{"compound": "SiAs", "system": "sheet", "method": "r²SCAN+D3(BJ)", "ionization potential [eV]": 5.58}
{"compound": "Sb2SeTe2", "space_group": "No. 160", "system": "freestanding sheet, 3 layers thick", "method": "r²SCAN+D4", "remark": "doubtful", "ionization potential [eV]": 5.35}
{"compound": "Cu3In2AlO6(100) slab", "space_group": "No. 12", "system": "10.1 Å thick", "method": "RPBE", "ionization potential [eV]": 4.68}
{"compound": "stannite Cu2CdGeSe4", "space_group": "I-42m", "system": "(100) surface, 11.5 Å film", "method": "PBEsol", "ionization potential [eV]": 5.63}
{"compound": "MoSTe", "space_group": "No. 160", "system": "freestanding sheet, thickness 1 layer", "method": "r²SCAN+D3(BJ)", "remark": "doubtful", "ionization potential [eV]": 6.05}
{"compound": "protactinium diantimonide (PaSb2)", "space_group": "No. 129", "system": "(100) facet, 8.6 Å thick", "method": "PBEsol", "ionization potential [eV]": 4.35}
{"compound": "BaCP2(10-10) slab", "space_group": "No. 166", "system": "4.5 Å thick", "method": "PBEsol", "ionization potential [eV]": 4.34}
{"compound": "titanium trichloride (TiCl3)", "system": "freestanding sheet", "method": "PBE", "ionization potential [eV]": 5.20}
{"compound": "GeSiO4(001) slab", "space_group": "No. 113", "system": "11.2 Å thick", "method": "PBE", "ionization potential [eV]": 6.40}
{"compound": "ZnTlGaO4", "space_group": "R3m", "system": "(11-20) surface, 6.8 Å film", "method": "PBEsol", "ionization potential [eV]": 6.04}
{"compound": "MgHgZnTe3(11-20) slab", "space_group": "No. 156", "system": "11.2 Å thick", "method": "PBEsol", "ionization potential [eV]": 5.22}
{"compound": "GeSb2S2Te2", "space_group": "No. 160", "system": "freestanding sheet, thickness 1 layer", "method": "HSE06", "remark": "doubtful", "ionization potential [eV]": 5.88}